We ran vdW-DF2 on Y2CBrCl (Cm) (Cm order) (remark: doubtful: it includes the strain energy of another functional's geometry) and found that its formation energy per atom is -1.7 eV/atom.

When body-centered cubic molybdenum (-2.25% biaxial strain in the (111) plane) is calculated with GGA-PBEsol, the DOS near EF (about ±0.2 eV) is 0.610 states/eV per atom, the mean Fermi speed is 8.218 10⁵ m/s, the strain-induced change in total energy is 21.26 meV per atom and the mean in-plane normal stress in the tension-positive convention is -9.810 GPa.